Calculated properties

tetragonal LaSbTe in I4/mmm was studied in DFT (PBE), where its magnetic moment per atom equals 0.00 μB per atom.

cubic AcKTe2 in Fm-3m was studied in r²SCANh, where its ΔEf equals -1.65 eV per atom.